{"compound": "CaMgS2", "space_group": "P4/mmm", "system": "+2.4% biaxial strain in the (001) plane", "method": "LDA", "total energy per atom referenced to zero strain [meV per atom]": 10.76, "mean in-plane stress (negative in compression) [GPa]": 3.646}
{"compound": "BIn2P3", "space_group": "I-4m2", "system": "+1.5% uniaxial strain along [001]", "method": "PBEsol", "total energy per atom referenced to zero strain [meV per atom]": 1.517, "uniaxial normal stress (compression negative) [GPa]": 1.681}
{"compound": "Pd2Ta3", "space_group": "I4/mmm", "system": "+2% biaxial strain in the (001) plane", "method": "r2SCAN-L", "remark": "doubtful", "total energy per atom referenced to zero strain [meV per atom]": 10.64}
{"compound": "BrH4ILi2O2", "space_group": "Pmm2", "system": "+1% uniaxial strain along [001], other dimensions held", "method": "LDA", "total energy per atom referenced to zero strain [meV per atom]": 0.230, "uniaxial normal stress (compression negative) [GPa]": 0.570}
{"compound": "delafossite ScCuO2", "space_group": "R-3m", "system": "-2.4% uniaxial strain along [1-100], other dimensions held", "method": "rigid-ion Morse (force field)", "total energy per atom referenced to zero strain [meV per atom]": 5.363, "uniaxial normal stress (compression negative) [GPa]": -5.720}
{"compound": "AlBaMgSn2", "space_group": "I-4m2", "system": "+0.75% shear strain between [001] and [100]", "method": "PET-MAD-S 1.6 (machine-learned potential)", "total energy per atom referenced to zero strain [meV per atom]": 0.079, "shear stress [GPa]": 0.127}
{"compound": "In4Al2AsSb5", "space_group": "P3m1", "system": "+2% biaxial strain in the (0001) plane, other dimensions held", "method": "r2SCAN+D3(BJ)", "total energy per atom referenced to zero strain [meV per atom]": 9.264, "mean in-plane stress (negative in compression) [GPa]": 2.236}
{"compound": "NiAs-type CuSn", "system": "+2% biaxial strain in the (0001) plane", "method": "r2SCAN+SOC", "remark": "doubtful", "total energy per atom referenced to zero strain [meV per atom]": 8.052}
{"compound": "As3Ga7N2P2", "space_group": "R3m", "system": "+0.75% biaxial strain in the (0001) plane", "method": "GFN1-xTB (tight binding)", "total energy per atom referenced to zero strain [meV per atom]": 1.014, "mean in-plane stress (negative in compression) [GPa]": 1.048}
{"compound": "BeMg3SeTeS2", "space_group": "Cm", "system": "-0.8% uniaxial strain along [010]", "method": "r2SCAN", "total energy per atom referenced to zero strain [meV per atom]": 0.298, "uniaxial normal stress (compression negative) [GPa]": -0.509}
{"compound": "Be2Sn2P3As", "space_group": "C2", "system": "+2.4% biaxial strain in the (001) plane, other dimensions held", "method": "r2SCAN", "total energy per atom referenced to zero strain [meV per atom]": 13.04, "mean in-plane stress (negative in compression) [GPa]": 4.040}
{"compound": "AsIr2SbSe2", "space_group": "P2_1", "system": "-2.25% uniaxial strain along [001]", "method": "r2SCAN", "total energy per atom referenced to zero strain [meV per atom]": 9.017, "uniaxial normal stress (compression negative) [GPa]": -6.860}
{"compound": "Rb2PdHg2Cl8", "space_group": "C2/m", "system": "+2.25% shear strain between [010] and [001]", "method": "r2SCAN", "total energy per atom referenced to zero strain [meV per atom]": 0.179, "shear stress [GPa]": 0.091}
{"compound": "GaInSTe", "space_group": "P-3m1", "system": "-0.5% biaxial strain in the (0001) plane", "method": "BEEF-vdW", "total energy per atom referenced to zero strain [meV per atom]": 0.388, "mean in-plane stress (negative in compression) [GPa]": -0.336}
{"compound": "Ge2Si", "space_group": "I41/amd", "system": "+2% biaxial strain in the (110) plane", "method": "PBEsol", "total energy per atom referenced to zero strain [meV per atom]": 7.339, "mean in-plane stress (negative in compression) [GPa]": 2.652}
{"compound": "In2Te", "space_group": "C2/m", "system": "-1.5% biaxial strain in the (001) plane", "method": "HSE06", "remark": "doubtful", "total energy per atom referenced to zero strain [meV per atom]": 4.258, "mean in-plane stress (negative in compression) [GPa]": -1.443}
{"compound": "ilmenite NiTiO3", "space_group": "R-3", "system": "-1% uniaxial strain along [0001]", "method": "rigid-ion Morse (force field)", "remark": "not the ground state", "total energy per atom referenced to zero strain [meV per atom]": 0.834, "uniaxial normal stress (compression negative) [GPa]": -2.575}
{"compound": "Al5AsSb4", "space_group": "R3m", "system": "-2.4% biaxial strain in the (0001) plane", "method": "r2SCAN", "total energy per atom referenced to zero strain [meV per atom]": 13.70, "mean in-plane stress (negative in compression) [GPa]": -3.353}
{"compound": "rock-salt ScSe", "space_group": "Fm-3m", "system": "+2% biaxial strain in the (001) plane, other dimensions held", "method": "MACE-MPA-0 (machine-learned potential)", "total energy per atom referenced to zero strain [meV per atom]": 9.287, "mean in-plane stress (negative in compression) [GPa]": 3.423}
{"compound": "hcp Ru", "space_group": "P63/mmc", "system": "+1% uniaxial strain along [1-100]", "method": "PET-MAD-S 1.6 (machine-learned potential)", "total energy per atom referenced to zero strain [meV per atom]": 1.599, "uniaxial normal stress (compression negative) [GPa]": 3.836}
{"compound": "AcClS", "space_group": "F-43m", "system": "+0.5% biaxial strain in the (111) plane", "method": "BEEF-vdW", "total energy per atom referenced to zero strain [meV per atom]": 0.262, "mean in-plane stress (negative in compression) [GPa]": 0.319}
{"compound": "AlGaMgS2SeTe", "space_group": "P1", "system": "+0.8% biaxial strain in the (001) plane", "method": "PET-OMat-S+D3(BJ) (machine-learned potential)", "total energy per atom referenced to zero strain [meV per atom]": 0.343, "mean in-plane stress (negative in compression) [GPa]": 0.288}
{"compound": "Si3Sn", "space_group": "P-6m2", "system": "-0.5% uniaxial strain along [0001]", "method": "PET-OMat-S (machine-learned potential)", "total energy per atom referenced to zero strain [meV per atom]": 0.267, "uniaxial normal stress (compression negative) [GPa]": -0.690}
{"compound": "AlBAs2", "space_group": "R3m", "system": "-2% uniaxial strain along [1-100]", "method": "r2SCAN", "total energy per atom referenced to zero strain [meV per atom]": 3.703, "uniaxial normal stress (compression negative) [GPa]": -3.243}
{"compound": "Al2AsGaP2", "space_group": "P3m1", "system": "-1% uniaxial strain along [11-20]", "method": "PET-OMAD-S (machine-learned potential)", "total energy per atom referenced to zero strain [meV per atom]": 0.771, "uniaxial normal stress (compression negative) [GPa]": -1.146}
{"compound": "CaClO2Sb", "space_group": "P2_1/m", "system": "-2% biaxial strain in the (001) plane", "method": "PET-MAD-S 1.6 (machine-learned potential)", "total energy per atom referenced to zero strain [meV per atom]": 4.247, "mean in-plane stress (negative in compression) [GPa]": -1.798}
{"compound": "rhombohedral lanthanum aluminate", "space_group": "R-3c", "system": "-4.5% biaxial strain in the (0001) plane, other dimensions held", "method": "MACE-MPA-0 (machine-learned potential)", "total energy per atom referenced to zero strain [meV per atom]": 71.86, "mean in-plane stress (negative in compression) [GPa]": -24.74}
{"compound": "AsBeCs2PRb2", "space_group": "R3m", "system": "+2.25% biaxial strain in the (0001) plane", "method": "r2SCAN", "total energy per atom referenced to zero strain [meV per atom]": 3.923, "mean in-plane stress (negative in compression) [GPa]": 0.672}
{"compound": "BeSTe2Zn2", "space_group": "P6_3mc", "system": "+3% biaxial strain in the (11-20) plane, other dimensions held", "method": "PBEsol", "total energy per atom referenced to zero strain [meV per atom]": 17.88, "mean in-plane stress (negative in compression) [GPa]": 3.893}
{"compound": "beta-MnNi", "system": "+4.5% uniaxial strain along [111], other dimensions held", "method": "MACE-MPA-0 (machine-learned potential)", "total energy per atom referenced to zero strain [meV per atom]": 22.35, "uniaxial normal stress (compression negative) [GPa]": 11.74}
{"compound": "Cl4CsGeRb", "space_group": "I4mm", "system": "+2% uniaxial strain along [110]", "method": "r2SCAN", "total energy per atom referenced to zero strain [meV per atom]": 0.951, "uniaxial normal stress (compression negative) [GPa]": 0.459}
{"compound": "HgTe5Zn4", "space_group": "I-4m2", "system": "+3.6% shear strain between [100] and [001]", "method": "PET-OMat-S (machine-learned potential)", "total energy per atom referenced to zero strain [meV per atom]": 3.333, "shear stress [GPa]": 0.974}